Simulation summary

Task: estimate the r²SCAN+rVV10 result for Tl2HfSe3 (P21/m).
Answer: mean spacing of the layers 10.53 Å

Q: What does hybrid DFT (HSE06) give for the (001) surface plane of AgAuTe (C2/m) (11.1 Å thick)?
A: The density of states within about 0.2 eV of the Fermi level is 0.154 states/eV per atom.

Task: estimate the r²SCAN+SOC result for the (110) surface plane of HfPdCu (I4mm) (11.9 Å thick).
Answer: density of states within about 0.2 eV of the Fermi level 0.485 states/eV per atom

Q: What does DFT (LDA) give for a neutral Ga vacancy (site 5 of 8) in Ga8Te2Se3S3 (P1) (32-atom cell, from the pure elements) (remark: doubtful: it includes the strain energy of another functional's geometry)?
A: The defect formation energy is 2.30 eV.